With r²SCAN+rVV10, we obtain for Sc$_3$SbTe$_2$ [Cmcm] a crystal density of 5.55 g/cc, an energy relative to competing phases of -6 meV atom⁻¹, an energy of cohesion of 4.73 eV/atom and a N(E$_F$) of 0.49 per eV per atom. With r²SCAN, we obtain for a (100) slab of Fe$_5$CoB$_2$ [Pmn2$_1$] a surface energy γ of 2.80 J/m^2.